With ωB97X-D3(BJ), we obtain for gaseous NbPhF4 (name: tetrafluoro(phenyl)niobium) a center–ligand internuclear distance R(Nb–C) of 2.115 angstrom, a length of the shortest bond between central Nb and ligand F of 1.847 angstrom, a largest Nb–F separation between centre and ligand of 1.874 angstrom, a smallest C–Nb–F valence angle of 89 degrees, a ∠(C–Nb–F)_max of 116 degrees and a smallest F–Nb–F bond angle of 90 degrees.